[RPBE on r²SCAN geometries] MoN [Pnma], dissolved Ir, rich limits set by the pure elements or spontaneous vacancies, ignoring other compounds (remark: not checked against measurements; the perfect host can distort, which makes this less sure; this route is in doubt): equilibrium activation energy for diffusion by the interstitial mechanism, relative to its most stable site (Mo-rich limit) = 6.59 eV, equilibrium activation energy for diffusion by the interstitial mechanism, relative to its most stable site (N-rich limit) = 7.03 eV